DFT results

ScTaAu8 in P4/m
functional: LAK
remark: doubtful
formation energy referenced to the I4/m phases of TaAu$_{4}$ and ScAu$_{4}$: -19.61 meV per atom